formula; space group; case; theory; remark; calculated energy gap [eV]
orthorhombic cadmium mercury sulfide (CdHgS2); Fdd2; -; r²SCAN; -; 0.6
W2S3Se; Pc; sheet, 1 layer; r2SCAN+D3(BJ); -; 1.9
orthorhombic BaTeI (0 1 0) surface; Immm; 6.5 Å film; HSE06; -; 2.8
hexagonal intermetallic CrRu2; P63/mmc; -; MVS; -; 0.0
orthorhombic strontium nickel fluoride (SrNiF4); Cmc21; (0 1 0) surface plane, 21.5 Å film; PBEsol+DMFT; not the ground state; 7.0
orthorhombic titanium cobalt nickel germanide (Ti2CoNiGe2); Pmc21; -; HSE06; -; 0.0
trigonal KNaPH (11-20) surface; P3m1; 12.4 Å film; r²SCAN; -; 1.4
trigonal Cs3RbKNaAs2; P3m1; -; HSE06; -; 0.5
Hf3C2; R-3m; (11-20) surface, 4.9 Å film; HSE06; -; 0.0
zirconium niobium carbide (ZrNb2C2); -; slab cut parallel to the (100) plane, about 10 Å thick (on the ordered crystal's own axes); HSE06; -; 0.0
InSb3Se4Te2; -; nanosheet; HSE06; -; 1.1
tetragonal intermetallic Au3Ag5; I-4m2; -; HISS; -; 0.0
Hg3ZnTe4; I-42m; (100) surface, 9.6 Å film; HSE06; -; 1.8
tetragonal intermetallic Ru5Ir4 (1 0 0) surface; I4/mmm; 8.0 Å film; r²SCAN; -; 0.0
monoclinic intermetallic CoNiCu5; C2/c; -; HSE06; -; 0.0
monoclinic intermetallic Pd3AuZn (0 0 1) surface; C2/c; 9.0 Å film; r²SCAN; -; 0.0
orthorhombic tungsten titanium oxide (WTiO4); Pmc21; -; r2SCAN+rVV10; -; 0.0
rhombohedral intermetallic SrMg2Pt (11-20) surface; R3m; 6.9 Å film; r²SCAN; -; 0.0
trigonal potassium lithium palladium chloride (KLiPdCl6); P312; -; HISS; -; 3.3
Cd2ZnS2Se; Cmc21; -; M08-SO; -; 4.0
SrMnRhGe2; -; (100) film, about 8 Å thick, with Fe for the outermost Mn; HISS; -; 0.0
orthorhombic intermetallic Pt5In3; Pbam; -; r2SCAN+rVV10; -; 0.0
Pd7Au5; C2/m; (100) surface, 6.4 Å film; r²SCAN; -; 0.0
tetragonal RbSrCl2Br (1 0 1) surface; P4/mbm; 4.7 Å film; HSE06; -; 5.3